Compound & Functional & Remark & Result \\
\hline
nitrogen substituting for oxygen in amorphous indium gallium oxide with In:Ga = 1:5 & DD-PBE0 & a learned potential made the glass; not checked against measurements, and a related check on crystals missed & O vacancy filling energy standard deviation across sites (½N$_{2}$ as the source, initial charge 0, final charge -1, Fermi energy at the CBM) 0.60 eV \\
chlorine substituting for oxygen in amorphous indium gallium oxide with In:Ga = 1:1 & DD-PBE0 & a learned potential made the glass; not checked against measurements & O vacancy filling energy standard deviation across sites (½Cl$_{2}$ as the source, initial charge +2, final charge +1, Fermi energy at the CBM) 0.63 eV \\